Ca8AuBi5 (space group I-4), Na substituting for Ca (site 1 of 2), 12.5% Na | HSE06 | calculated largest spacing between adjacent energy levels near the Fermi level 0.530 eV | calculated HOMO-LUMO gap 0.000 eV
rhombohedral Co5Cu2 (space group R-3m), (11-20) surface plane, thickness t = 4.9 Å | LDA | density of states within about 0.2 eV of the Fermi energy 1.009 states/eV per atom | near-E_F spin polarization -65.41 % | highest spin moment of any atom 1.790 Bohr magnetons